{"compound": "Cr–La pair (neutral atoms, isolated)", "system": "for the lowest state found, signed by the polarity of the lanthanum end", "method": "scalar-relativistic r²SCAN", "dipole moment at a separation of 0.7 Å [D]": 1.23, "dipole moment at a separation of 0.8 Å [D]": 2.84, "dipole moment at a separation of 0.9 Å [D]": 2.40, "dipole moment at a separation of 1 Å [D]": 1.49, "dipole moment at a separation of 1.1 Å [D]": 1.21, "dipole moment at a separation of 1.2 Å [D]": 0.70}
{"compound": "hydrogen interstitial close to the amorphous HfO₂/amorphous InGa₃Zn₂O₈ interface", "system": "site in a-HfO₂ at 3.4 Å from interface no. 2, bound to 1 O in the +1 state and to 2 Hf in the -1 state", "method": "HSE06", "remark": "one site in one model; a metastable level; this method missed its lab check", "E − EV of amorphous InGa₃Zn₂O₈ for the vertical -1 → 0 transition [eV]": 0.38, "E_relax after vertical transition (-1 → 0) [eV]": 1.65, "ΔQ between the relaxed geometries of charge states 0 and -1 [amu^½ Å]": 5.4}